DFT (r2SCAN) gives CsCl-type CoSi (Pm-3m) (spins alternating (001) planes) a net moment of 0.00 μB per atom. DFT (PBEsol) predicts that KMg4PAs2 (P4/mmm, tetragonal) has a volume of 24.3 Å³ per atom. M06-SX predicts that Sc6MnZnN2 (R32, rhombohedral) has a largest spin moment on one atom of 4.474 μB. TM gives Ti4W5 (P-3m1, trigonal) a theoretical band gap of 0.00 eV. DFT-LDA predicts that Ti4SnSe10 (P-3m1) has a theoretical band gap of 0.00 eV. DFT (r2SCAN) predicts that Hf3FeIr2 (P4/mmm, tetragonal) has a lattice constant a of 3.224 Å, a lattice constant c of 9.713 Å, a density of 16.04 g/cm³, a mean distance to the nearest neighbour of 2.772 Å, a shortest distance from Hf to its first shell of neighbours of 2.749 Å and a longest distance from Hf to its first shell of neighbours of 3.321 Å. MACE-MPA-0 (machine-learned potential) predicts that Ti4InC2O (P-6m2, hexagonal) has a bulk modulus of 159 GPa. BEEF-vdW predicts that ZrAgZn (P-62m, hexagonal) has a theoretical band gap of 0.00 eV. N12 predicts that chalcopyrite-type zinc silicon phosphide has a volume of 18.4 Å³ per atom. DFT (r2SCAN) predicts that MoCo2NiSi5 (Cm, monoclinic) (-0.5% uniaxial deformation along [001]) has an energy relative to the unstrained cell of 0.253 meV/atom and a uniaxial stress, positive in tension of -1.219 GPa. DSH predicts that Mg3MoN4 (Pmn21, orthorhombic) (-0.75% equibiaxial strain in (010)) has a theoretical band gap of 5.07 eV. As measured, Cu2CdGeS4 (Pmn21) has a band gap of 2.05 eV (orthorhombic). DFT-LDA gives wurtzite-stannite copper cadmium germanium sulfide a theoretical smallest direct gap of 0.384 eV. DFT (r2SCAN) gives SrMgSn2Se4 (Cmmm, orthorhombic) (+3% biaxial (100) strain at constant perpendicular cell length) an energy relative to the unstrained cell of 16.83 meV/atom and a mean in-plane stress, positive in tension of 3.239 GPa. hybrid DFT (HSE06) predicts that Fr2Ni2Br3Cl3 (R-3m, rhombohedral) (lattice fixed to that of Fr2Pd2Br3Cl3) has a theoretical band gap of 2.03 eV. DFT (r2SCAN) predicts that Mg4MnCd3S4Te4 (Cm, monoclinic) has a lattice constant a of 14.03 Å, a lattice constant b of 8.699 Å, a lattice constant c of 10.21 Å, a density of 4.125 g/cm³, a mean distance to the nearest neighbour of 2.556 Å and a β of the conventional cell of 133.2 °. HSE06+D3(BJ) predicts that C22H14N2O2S (C2/c, monoclinic) has a theoretical band gap of 2.47 eV. rVV10 predicts that C14H4Br6N4 (P-1, triclinic) (remark: doubtful) has a mean electron mass of 4.13 electron masses. DFT (PBEsol) gives HoKSe2 (R-3m, rhombohedral) (lattice fixed to that of HoTlSe2) a mean distance to the nearest neighbour of 2.937 Å and a mean distance from the K site to its 6 nearest neighbours of 3.239 Å. r2SCAN+D3(BJ) gives C10H2Cl2O2S2 (C2/c) an energy of formation of -0.13 eV per atom. CHGNet 0.3.0 (machine-learned potential) predicts that bismuth antimonate (Cmmm, orthorhombic) has a shear modulus (Hill average) of 36.26 GPa, a Young's modulus (Hill average) of 99.59 GPa, a Poisson's ratio (Hill average) of 0.373, a longitudinal speed of sound in a polycrystal of 4.910 km/s, a transverse speed of sound in a polycrystal of 2.209 km/s and an elastic Debye temperature of 302.8 K. DFT (PBEsol) predicts that MgCdZnHgTe4 (Pmm2) has a shear modulus (Hill average) of 14.90 GPa, a Young's modulus (Hill average) of 40.02 GPa, a Poisson's ratio (Hill average) of 0.343, a longitudinal speed of sound in a polycrystal of 3.270 km/s and a transverse speed of sound in a polycrystal of 1.599 km/s. MS2 gives HgCu5 (P-62m) (remark: doubtful: it includes the strain energy of another functional's geometry) an energy of formation of 0.07 eV per atom. DFT (PBEsol) predicts that NpFe2Si2 (I4/mmm, tetragonal) has a theoretical band gap of 0.00 eV. PBEsol+DMFT gives Ba2CoAu (R3m) a theoretical band gap of 0.00 eV.